reactant complex for gas-phase oxidative addition of HI to Ni(CO)₃ to give NiHI(CO)₃, singlet
functional: ωB97M-V//ωB97X-D3(BJ) (ωB97X-V for some structures)
remark: not checked against measurements
enthalpy at 298 K relative to the separated reactants: -24.9 kJ/mol

amorphous-phase InGaZnO₄, O atom (neighbours Ga at 1.93 Å (which has 4 O), In at 2.16 Å (5 O), In at 2.17 Å (6 O), In at 2.34 Å (6 O); 2.5 Å from the defect) at an O vacancy (charge 0; the missing O was bonded to 3 In and 1 Ga; nearest metals In at 1.8 Å, In at 2.0 Å, In at 2.2 Å, Ga at 2.4 Å and Ga at 3.3 Å)
functional: r2SCAN ΔSCF
remark: not checked against measurements; a learned potential made the glass
core-level O 1s binding-energy shift (relative to its element's mean in the defect-free film): 0.10 eV

H-capped Si(100)-(2×1) dimer surface, one H per dimer atom, after F substitution of 3.4 H per square nanometre, removal of one surface atom as SiF(g), 1.18 nm² cell
functional: RPBE//r2SCAN+rVV10
remark: not checked against measurements; an upper bound
removal energy (at the easiest site found, with any ligands taken from the surface): 5.31 eV

aqueous conversion of [Cu(C2O4)2(H2O)]²⁻ (square pyramidal, doublet, ligand bound by 4 carboxyl O) to [Cu(C2O4)2(H2O)2]²⁻ (octahedral, doublet, ligand bound by 4 carboxyl O), balanced by liquid water; ligand, in any protonation state: oxalate
functional: PBE0-D3(BJ)/SMD//B3LYP-D4 with no outer waters
remark: not checked against measurements
standard Gibbs energy change at 25 °C: 31.1 kJ/mol

polar orthorhombic (Pca21) Hf0.5Zr0.5O2 with Be on 3.12% of the cation sites and compensating vacancies on 1.56% of the O sites, stress-free, one quasi-random Zr16Hf15BeO63 cell, lowest unconstrained path found for polarization reversal in 32 formula units
functional: PBEsol
remark: not checked against measurements
switching barrier: 27.9 meV per formula unit

the reaction SiBr* → Br* + Si* on Si-terminated hexagonal MoSi2(10-11)
functional: optB88-vdW//rev-vdW-DF2
remark: not checked against measurements; the surface itself rearranges
reaction energy (each species adsorbed separately): -0.27 eV

C [Fd-3m], B on C's site next to O on C's site, charge +1, atom: C with 3 C at 1.51 to 1.52 Å and 1 O at 1.63 Å, 1.6 Å from the defect
functional: r2SCAN ΔSCF
remark: such values missed their lab check
initial-state part of the C 1s shift (relative to the perfect crystal): 3.03 eV

dissociation of gaseous WO(OH)₂⁻ into WO(OH)⁻ and OH
functional: ωB97M-V//ωB97X-D3(BJ)
remark: not checked against measurements; a ground state's spin is unsure
dissociation energy at 0 K: 4.66 eV

monoclinic HfO₂, Mo interstitial (Moᵢ), charge +1, spin 1/2, about C1 symmetry, nucleus: Hf with 7 O at 2.04 to 2.26 Å, 4.93 Å from the atom with the most spin
functional: DD-PBE0 on HSE06 geometries
net spin on the atom (in its Voronoi cell): 0.005 electrons

isolated neutral Be–Zn atom pair, lowest electronic state found, head-on collision, by centre-of-mass energy
functional: scalar-relativistic ωB97M-V
remark: not checked against measurements
distance of closest approach (at 1 eV): 1.976 Å
distance of closest approach (at 3 eV): 1.665 Å
distance of closest approach (at 10 eV): 1.273 Å
distance of closest approach (at 30 eV): 0.949 Å
distance of closest approach (at 100 eV): 0.682 Å
distance of closest approach (at 300 eV): 0.4843 Å

the gas-phase dissociative electron attachment e⁻ + TaO2(OH) → TaO2 + OH⁻
functional: r2SCAN-D4//ωB97X-D3(BJ)
remark: not checked against measurements
thermochemical threshold energy at 0 K: 3.24 eV

Si-terminated C54 TiSi2(010) with one adsorbed H atom per cell, cut with its top layer 0.72 Å above the next (Ti) layer, 163 Å² surface cell, with a the shortest axis and c the longest
functional: r2SCAN
remark: the bare face reconstructs in this cell
mean Si-H bond length between added atoms and the substrate: 1.62 Å
mean Ti-H bond length between added atoms and the substrate: 1.91 Å

tetragonal (P42/nmc) phase of Hf₀.₅Zr₀.₅O₂ doped with Lu on 6.25% of cation sites, with 1.56% of the O sites vacant for charge compensation, clamped to the polar phase's (001) plane at -2% biaxial strain, in its own lowest orientation, one quasi-random Hf15Zr15Lu2O63 cell
functional: LDA
remark: not checked against measurements
calculated band gap (counting any defect levels): 3.84 eV

β-SiC, Co incorporated on the C sublattice (Co_C), charge +1, Co relaxed off the site, like an interstitial beside a vacancy, no free-carrier scattering, 1e20 defects/cm³
functional: r2SCAN + T-matrix and Boltzmann transport
remark: this method missed its lab check on dopants that give free carriers; the defect's scattering is probably a little low; may not be converged in the phonon mesh
lattice thermal conductivity at 300 K (free paths limited by boundaries to 20 nm): 26.7 W/(m K)
lattice thermal conductivity at 300 K (free paths limited by boundaries to 100 nm): 52.0 W/(m K)
lattice thermal conductivity at 300 K (free paths limited by boundaries to 1000 nm): 78.8 W/(m K)

gaseous C8H11 (SMILES C[C](C)C1=CC=CC1)
functional: ωB97M-V//ωB97X-D3(BJ)
remark: not checked against measurements
adiabatic electron affinity: 0.42 eV

SiHMe3 adsorbed on Mo(110), with half a layer of O in threefold hollows (2×1), coverage 0.89 per nm², intact
functional: r2SCAN+rVV10
remark: not checked against measurements; at best metastable, as a reacted form is lower in r2SCAN+rVV10
adsorption energy (negative if bound): -0.94 eV

amorphous-phase Ga₂O₃, Ga atom (neighbours O at 1.82, 1.84, 1.87 and 1.88 Å; nearest metal Ga at 2.91 Å; 4.51 Å from the defect) at an O vacancy (charge +1; the missing O was bonded to 4 Ga; nearest metals Ga at 1.7 Å, Ga at 2.1 Å, Ga at 2.2 Å, Ga at 2.3 Å and Ga at 3.3 Å)
functional: LAK on r2SCAN geometries
remark: a learned potential made the glass; this form is never the stable one in HSE06
net s spin on the atom (in its PAW sphere): 0.003 electrons
net p spin on the atom (in its PAW sphere): 0.004 electrons
net d spin on the atom (in its PAW sphere): 0.002 electrons

Ce:HfO₂ in the antipolar Pbca phase, 6.25 cation% Ce, clamped to the polar phase's (111) plane at -1% biaxial strain, in its own lowest orientation, one quasi-random Hf30Ce2O64 cell
functional: r2SCAN
remark: not checked against measurements
shortest edge of the pseudocubic cell: 5.027 Å
middle edge of the pseudocubic cell: 5.070 Å
longest edge of the pseudocubic cell: 5.232 Å

organosilicate glass (SiCOH) with CH2 as a quarter of its bridges (modelled as Si32C16O48H32), reaction Si-C + NH3 → Si-NH2 + H-C of one molecule with one Si-C bond, at one 1.84 Å bond picked for a low product, with the attacked Si bonded to 3 O and 1 C, and the leaving C to 2 H and 2 Si at angles of 106°, 111° and 117° to the bond, at the transition state
functional: r2SCAN+rVV10
remark: the glass is a bond-switching model
Bader charge of the attacked Si: 3.18 e
Bader charge of the leaving C: -1.20 e
Bader charge of the molecule's N: -1.51 e
Bader charge of the transferred H: 0.51 e

bcc Fe, substitutional P impurity (P_Fe)
functional: RPBE
remark: this method missed its lab check
change in formation energy at a hydrostatic volume change of -1.5%: 5 meV
change in formation energy at a hydrostatic volume change of +1.5%: -20 meV
change in formation energy at -2% biaxial strain in the (110) plane: -4 meV
change in formation energy at +2% biaxial strain in the (110) plane: -40 meV
change in formation energy at -1% strain under uniaxial stress along [100]: 0 meV
change in formation energy at +1% strain under uniaxial stress along [100]: -5 meV

substitutional N_O defect at the (010) 180° domain wall of Pca2_1 Hf₀.₅Zr₀.₅O₂, with the tetragonal pattern reversed and the polar layers in register, which is locally Pbca, cations ordered in planes that alternate along c, charge -1, defect at (0.25, 0.75, 0.25) of the non-polar parent's cell, 3-fold O site, one defect per 53 Å² of wall, wall moving with oxygen crossing the cation plane
functional: r2SCAN+rVV10
remark: not checked against measurements; uncorrected for its images' field, which can attract the wall
barrier for the wall to step through the defect (easier direction): 0.740 eV
barrier for the wall to step through the defect (harder direction): 0.789 eV
highest overall climb for the wall to pass the defect (easier direction): 0.789 eV
highest overall climb for the wall to pass the defect (harder direction): 0.818 eV

bare Pt(111) versus amorphous SiO2 with 4.1 OH per nm², initial uptake of HfCl4 after the inhibitor (dimethylamino)trimethylsilane (100 Pa; a layer with a one-molecule gap in each cell wherever it stays), precursor at 10 Pa
functional: transition-state theory on optB88-vdW//r2SCAN+rVV10 (no better than guessing on published processes)
remark: r2SCAN+rVV10 missed its lab check on sticking probabilities; first steps on ideal surfaces, not a film's selectivity; one patch of a glass that a learned potential made; the slab has a lower form; this approach missed its lab check on selectivity; uptake on Pt(111) may be too high; uptake on SiO2 may be too high
log10 of the uptake rate on Pt(111) over that on SiO2 (150 °C): 0.4
log10 of the uptake rate on Pt(111) over that on SiO2 (250 °C): 1.0

low quartz (SiO₂), Ge-Ge pair (Ge_Si–Ge_Si), charge -1, spin 1/2, about C1 symmetry, nucleus: Ge with 4 O at 1.79 to 1.92 Å, part of the defect and with the most spin
functional: HSE06
remark: this charge is never the stable one; the sign means little, as η is near 1
quadrupole coupling eQVzz/h of ⁷³Ge: -31.8 MHz
field-gradient asymmetry η: 0.98

amorphous TiO2 with 4.1 OH per nm², reaction O-H* + Hf(NMe2)4 → O-Hf(NMe2)3* + HNMe2 (Hf(NMe2)4 = tetrakis(dimethylamido)hafnium) at a full inhibitor layer of acetic acid (bound by AcOH + OH* → C2H3O2* + H2O; 4.1 per nm²), less one molecule per cell,, 1.46 nm² cell, gas at 10 Pa
functional: transition-state theory on HSE06-D3(BJ)//r2SCAN+rVV10
remark: not checked against measurements; from a constrained structure, not a true saddle; one patch of a glass that a learned potential made; with estimated vibrations
log10 of the net rate per site in s⁻¹, ignoring competing reactions (150 °C): 4.1
log10 of the net rate per site in s⁻¹, ignoring competing reactions (250 °C): 4.1
log10 of the net rate per site in s⁻¹, ignoring competing reactions (350 °C): 3.7